Crystal & System & Theory & Shortest bond from adsorbate F to surface Pd [Å] \\
\hline
F atom adsorbed on the clean Pd(111) surface & adsorbate density 0.95 nm^-2 & vdW-DF2 & 2.30 \\